With r2SCAN+rVV10, we obtain for In(OH)F₂ in Pnma a pressure coefficient of the mean refractive index of 4.96 10⁻³ per GPa, a stress-optical constant C_max of 8.52 per TPa, a highest AO figure of merit for longitudinal acoustic waves of 3.10 10⁻¹⁵ s³/kg and a maximum Brillouin figure of merit n⁷p²/(ρv) of 76.4 10⁻⁹ m² s/kg.
Calculations on CsICl4 in C2/c with r2SCAN+rVV10 yield a pressure coefficient of the mean refractive index of 77.00 10⁻³ per GPa, a stress-optical constant C_max of 51 per TPa, a highest AO figure of merit for longitudinal acoustic waves of 200.52 10⁻¹⁵ s³/kg and a maximum Brillouin figure of merit n⁷p²/(ρv) of 1535.2 10⁻⁹ m² s/kg.